Computed values

gas-phase reaction IrCp(CO)(NCMe) → IrCp(CO) + MeCN, NCMe: acetonitrile / ωB97M-V//PBE0-D3(BJ) (remark: not checked against measurements; a ground state's spin is unsure) / reaction Gibbs free energy at 700 K and 1 bar: 31 kJ mol⁻¹
amorphous 2:1:3 indium-gallium-zinc oxide, Zn atom (bonded to 5 O at 1.94 to 2.22 Å), no defects, quench #5 / r²SCAN (remark: such values missed their lab check; a learned potential made the glass) / ⁶⁷Zn quadrupolar coupling constant C_Q: -23.3 MHz / asymmetry parameter of the nuclear quadrupole interaction: 0.56
surface reaction SiH3CH3* → CH3* + SiH3* over Si-terminated tetragonal MoSi2(112) pre-covered by 12.1 O atoms per square nanometre, 1.24 nm² surface supercell / optB88-vdW//rev-vdW-DF2 (remark: the same calculation in rev-vdW-DF2 missed its lab check on clean surfaces' barriers; the surface itself rearranges; the layer rearranges into a higher form than its reference, and a lower one may exist; the layer has a lower arrangement that the search missed; may include a further rebuilding of the surface; only an estimate, as no saddle converged) / Ea,rev (from separately adsorbed products): 1.87 eV
polar orthorhombic (Pca21) HfO2 with Ti on 6.25% of the cation sites, (111) film at -2% biaxial strain, one quasi-random Hf30Ti2O64 cell, lowest unconstrained path found for polarization reversal in 32 formula units / GGA-PBEsol (remark: not checked against measurements) / ferroelectric switching barrier: 25.9 meV per formula unit
Ti-doped polar orthorhombic ZrO2 (Pca2₁) with Ti on 12.5% of cation sites, uniform cation-plane-crossing switching path through Pbcm (oxygen crosses), (001) film, ε_biax = 0%, one quasirandom Zr28Ti4O64 cell / r²SCAN (remark: not checked against measurements) / ferroelectric switching barrier: 125.9 meV per formula unit / energy of the switched state referenced to the as-built state, dopants staying on the same sites: 0.8 meV per formula unit / switched charge density along c divided by two (Ps): 76.9 μC/cm²
theta-Al2O3, complex of fluorine at the oxygen position and hafnium at the aluminum position, ground-state structure at each charge state q / HSE06 (remark: not checked against measurements) / defect relaxation volume in charge state -2 at EF = E_VBM: 17.5 Å^3 / relaxation volume of the defect with charge -2, electron chemical potential at the CBM: 2.9 Å^3 / dE_f/dε_∥ ((001) biaxial strain, tension positive, charge state -2, EF = E_VBM): -298 meV/% / rate of change of formation energy with axial tensile strain, stress applied along [100] only, charge -2, electron chemical potential at the valence band maximum: -121 meV/%
amorphous 3:2:1 indium-gallium-zinc oxide, Zn atom (bonded to 4 O; 3.11 Å from the defect) at interstitial H (charge +1; as a hydroxyl; nearest metals In at 2.6 Å, In at 2.7 Å, In at 2.7 Å, Ga at 2.8 Å and In at 3.0 Å) / LAK on r2SCAN geometries (remark: such values missed their lab check; a learned potential made the glass) / ⁶⁷Zn quadrupolar coupling constant C_Q: 18.1 MHz
surface reaction of adsorbed AlH(CH3)2I with adsorbed Cu, giving adsorbed AlH(CH3)I and Cu(CH3), on the mixed Al/Cu-terminated (101) face of θ-CuAl2 / harmonic transition-state theory on rev-vdW-DF2 (remark: this method missed its lab check on barriers; a bond is so stretched that an adsorbate may be little more than its pieces; the barrier may be far too high, as the path may not begin at the reactant's lowest pose; only an estimate, as no saddle converged; further bonds break past the saddle) / log10 of the site-normalized forward rate constant in s⁻¹ at unit coverages, 200 °C: 1.4 / log10 of the site-normalized forward rate constant in s⁻¹ at unit coverages, 300 °C: 3.3 / log10 of the site-normalized forward rate constant in s⁻¹ at unit coverages, 400 °C: 4.6
interstitial Rh in phosphosilicate glass, one P to every eight Si, most stable site in each amorphous cell, cell-averaged / r²SCAN (remark: not checked against measurements; the glass is a bond-switching model; inside a band) / ε(2+/3+) − Ev: -1.02 eV
an O vacancy with 2 N in place of 2 O beside it near the interface of amorphous Al2O3 on amorphous SiO2, 1.2 Å into the amorphous Al2O3 from interface 1 / HISS (remark: one site in one model; a metastable level in HSE06; includes a wider rearrangement of the stack; an unsure charge correction; the same calculation in HSE06 missed its lab check) / ε(-3/-4) − E_VBM, a-Al2O3: 3.20 eV
Zn3MgSe4 (P-43m, #215), fluorine at the selenium position, atomically ordered alloy / HSE06 (remark: this method missed its lab check) / most positive stable charge: 1 e / lowest stable net charge: -1 e
Be/Sn co-substituted GaN in the layered hexagonal phase, kept flat, with cation-site fractions of 8.33% and 8.33%, respectively, zero stress, one Ga40Be4Sn4N48 special quasirandom structure (SQS) / HSE06 on r2SCAN+rVV10 geometries (remark: not checked against measurements) / VBM relative to wurtzite, aligned at the anions: 0.41 eV / CBO with respect to the wurtzite phase (anion-aligned, positive if higher than in wurtzite): 0.10 eV